Calculated properties

[r2SCAN meta-GGA] amorphous In-Ga-Zn oxide (In:Ga:Zn = 5:1:6), O atom (bonded to 3 In; 2.94 Å from the defect) at an O vacancy holding one H (charge +1; as H on metal; the missing O was bonded to 3 In and 1 Ga; nearest metals Ga at 1.7 Å, In at 2.4 Å, In at 2.4 Å, In at 2.8 Å and Zn at 3.5 Å) (remark: such values missed their lab check; a learned potential made the glass): ¹⁷O QCC (C_Q) = 5.82 MHz, electric-field-gradient (EFG) asymmetry η = 0.49
[DFT (PBEsol)] Mn segregated to the coincidence interface between Ru(0001) and TiN(001), A = 1.01 nm² per solute, coincidence lattice of 16:11 surface meshes, azimuthal rotation 4.3°, TiN strained by 3.1% and -0.2% (remark: the same calculation in r2SCAN missed its lab check; an idealized interface, with no sites tried inside the TiN): Rice-Wang change in work of separation per solute atom, solute on the Ru fracture surface (negative if embrittling) = 0.15 eV
[r2SCAN meta-GGA] amorphous mixed oxide of indium, gallium and zinc in the atomic proportions 1:2:1, O atom (bonded to 2 In and 1 Zn; 3.48 Å from the defect) at an O vacancy holding one H (charge -1; as H on metal; the missing O was bonded to 2 In and 1 Ga; nearest metals Zn at 1.6 Å, Ga at 1.7 Å, In at 2.3 Å, In at 2.5 Å and In at 3.7 Å) (remark: not checked against measurements; a learned potential made the glass; metals trap two of the electrons, and in HSE06 such forms are almost never as stable as charge +1; without the cell's charged background, about 0.2 eV higher per unit of positive charge; with the core hole its sign may differ): initial-state O 1s core-level binding energy shift relative to the O average in the defect-free film = -0.57 eV, ΔEB(O 1s, initial state) with respect to the same site in the defect-free cell = 0.02 eV
[HSE06 hybrid DFT] wurtzite AlN [P63mc], Ga on Al's site next to a vacancy of N, charge +2, spin 1/2, about Cs symmetry, nucleus: Al with 3 N at 1.83 to 1.84 Å, 3.39 Å from the atom with the most spin, mean of 2 alike: ²⁷Al CQ = 24.9 MHz, EFG asymmetry (Vxx − Vyy)/Vzz = 0.11, local spin population from Voronoi analysis = 0.185 electrons, atomic s spin population ρs (PAW sphere) = 0.005 electrons, p-orbital spin population in the atom's PAW sphere = 0.024 electrons, d-projected spin magnetization within the atom's PAW sphere = 0.006 electrons
[DD-r2SCAN] HfO2 [Pca21], Sc on Hf's site next to Sr on Hf's site, in its lowest form at each charge (remark: the pair may not be bound; not checked against measurements): lowest principal value of the defect elastic dipole, q = -3, Fermi energy at the valence-band maximum (expansion positive) = 16.8 eV, elastic dipole tensor, middle principal component, q = -3, EF at VBM, positive if the defect expands the lattice = 25.7 eV, largest principal value of the elastic dipole tensor in charge state -3 with the Fermi level at the VBM (positive for lattice expansion) = 32.1 eV
[r2SCAN-D4//ωB97X-D3(BJ)] Ta(CH3O)(CH3)4···Al(CH3O)(CH3)2 product complex formed by gas-phase ligand exchange between Ta(CH3O)2(CH3)3 and Al(CH3)3, spin multiplicity 1 (remark: not checked against measurements): enthalpy relative to the separated reactants at 298 K = -93.0 kJ mol⁻¹
[HSE06 hybrid DFT] HfZrO4 [Pc, monoclinic], complex formed by a substitutional C impurity at the O site and a substitutional Sr impurity at the Hf site, polar orthorhombic phase, Hf and Zr in alternate (001) planes, charge -1, spin 1/2, on the O site with 2 Hf and 1 Zr at a mean 2.11 Å, about C1 symmetry, nucleus: Hf with 7 O at 1.99 to 2.60 Å and 1 C at 2.17 Å, 2.17 Å from the atom with the most spin (remark: the isotropic part lacks core polarization): isotropic hyperfine coupling constant of ¹⁷⁷Hf = 7.21 MHz, dipolar ¹⁷⁷Hf hyperfine coupling constant T (A∥ = a_iso + 2T) = 3.36 MHz
[HSE06 on r2SCAN geometries] amorphous In-Ga-Zn oxide (In:Ga:Zn = 1:1:2), O atom (bonded to 1 In, 1 Ga and 1 Zn; 3.59 Å from the defect) at an O vacancy (charge 0; the missing O was bonded to 1 Ga and 2 Zn; nearest metals Zn at 1.6 Å, Ga at 1.6 Å, Zn at 2.1 Å, Zn at 3.3 Å and Ga at 3.3 Å) (remark: such values missed their lab check; a learned potential made the glass; includes a lasting rearrangement of the glass): ¹⁷O QCC (C_Q) = 6.00 MHz
[r2SCAN+rVV10] Ge(110):H, reaction H* + H* → H2(g) (recombinative desorption) at two top atoms that face each other across a trough (Ge-H and Sn-H), A = 1.36 nm² per surface cell: R(H-H) in the transition-state geometry, new bond = 0.77 Å, transition-state interatomic distance of the Ge–H bond broken in the reaction = 2.30 Å, transition-state interatomic distance of the Sn–H bond broken in the reaction = 2.75 Å, lower bound on the size of the imaginary frequency along the reaction coordinate at the TS = 170 1/cm
[HISS] beta-Si3N4, complex formed by a substitutional Ti impurity at the Si site and a H interstitial, N↑ − N↓ equivalent to 1 μB at q = 0 and 0 μB at q = -1, higher-lying local minimum at q = -1 (remark: a lower electronic state was found): ΔQ (0/-1) = 1.80 amu^½ Å, largest atomic displacement between the 0 and -1 charge states = 0.21 Å
[PBE0-D3(BJ)//ωB97X-D3(BJ)] the gas-phase ligand exchange TaH(CH3)2Cl2 + AlH3 → TaH2(CH3)Cl2 + AlH2(CH3) (remark: not checked against measurements): enthalpy of reaction at 298 K = 4.6 kJ mol⁻¹
[r2SCAN meta-GGA] NbSi2 [P6_222, hexagonal], suspended 0.58 nm diameter [10-10]-oriented nanowire, 15 atoms per unit cell, composition Nb5Si10 (remark: partly reconstructed from the ideal cut): average bond length change upon relaxation from the ideal cut = 1.1 %, largest center-to-center distance between atoms across the nanowire = 4.8 Å